* monoclinic Cr2TiTe5S (space group Cm): PET-OMat-S (machine-learned potential) (remark: doubtful: it includes the strain energy of another functional's geometry) mixing energy relative to TiCr2Te6 and TiCr2S6 in the C2/m structure -11.43 meV/atom
* tetragonal SnZnPb2Te4 (space group P4/mmm): vdW-DF-cx atomic volume 31.5 A^3/atom